Computed values

Na2YScSe3S [Pm]; HSE06 hybrid DFT; reciprocal of the direction-averaged inverse hole effective mass 0.446 m0; modulus of rigidity (Hill average) 29.21 GPa; Young's modulus (Voigt–Reuss–Hill average) 71.94 GPa; highest Γ-point phonon frequency of the simulation cell 279.6 cm^-1; Na2YScSe4–Na2YScS4 mixing energy (P2/m endmembers as reference) 2.171 meV per atom; isotropic Poisson ratio (VRH) 0.231